Computed values

orthorhombic In4PAs3 [#25], (001) in-plane biaxial strain of +3.6% by GFN1-xTB (tight binding) -> lowest zone-center optical phonon frequency (negative if imaginary) 25.58 cm^-1
CuAu-ordered GaAlAs2 [P-4m2] by PET-OMat-S (machine-learned potential) -> lowest zone-center optical phonon frequency (negative if imaginary) 85.93 cm^-1